* TlSc(SO4)2 (space group P-3m1, trigonal): r2SCAN meta-GGA electron mass (in the ab plane) 1.1 m_e
* KBiHgF6 (space group P-31c, trigonal): r2SCAN meta-GGA electron mass (in the ab plane) 11 m_e, electron mass (along c) 3.4 m_e
* thorium nitride fluoride (ThNF) (space group R-3m, rhombohedral): r2SCAN meta-GGA electron mass (in the ab plane) 0.87 m_e
* BaV2TeO8 (space group P2_1/c, monoclinic): r2SCAN meta-GGA electron mass (along b) 12 m_e
* Gd3U2O10 (space group Cm): r2SCAN+U electron mass (at 2° from the normal to the ab plane) 3.7 m_e, electron mass (along b) 4.3 m_e
* ThP2S6 (space group P4_2/m, tetragonal): r2SCAN+rVV10 electron mass (in the ab plane) 3.1 m_e, electron mass (along c) 1.6 m_e
* alpha-bismuth(I) bromide: r2SCAN+rVV10 electron mass (along b) 0.13 m_e, electron mass (at 7° from a) 0.27 m_e, electron mass (at 7° from the normal to the ab plane) 1.3 m_e
* K2SrUSe4 (space group P2/m, monoclinic): r2SCAN+rVV10 electron mass (along a) 2.0 m_e, electron mass (along b) 2.0 m_e